TiRu₅Si₄ in No. 123
functional: GGA-PBEsol
E_f: -0.73 eV per atom

Ce2O2S in P-3m1, on the lattice of Sm2O2S
functional: GGA-PBEsol
average nearest-neighbour interatomic distance: 2.419 Å
Ce-site bond length averaged over the 4 nearest neighbours: 2.312 Å

BaSr3Au4Sn2 in C2
functional: DFT-LDA
electronic density of states near the Fermi level (within about 0.4 eV): 0.386 states/eV per atom

Ag₂BiGaSe₄ in No. 82
functional: MACE-MPA-0 (machine-learned potential)
lowest optical-branch frequency at the BZ center (negative for an imaginary mode): 14.39 cm⁻¹

CaMg₂Cu₂ in No. 139
functional: HSE
lowest optical-branch frequency at the BZ center (negative for an imaginary mode): 106.1 cm⁻¹

SnPb3Ge4 in P3m1
functional: HSE
electronic density of states near the Fermi level (within about 0.2 eV): 0.176 states/eV per atom

Sr₃GaPO₃ in No. 194
functional: r²SCAN
remark: doubtful
⟨ε_∞⟩: 5.078
directionally averaged long-wavelength refractive index: 2.253

TiMnIrSn in No. 216
functional: GGA-PBEsol
cell volume per atom: 14.6 Å³/atom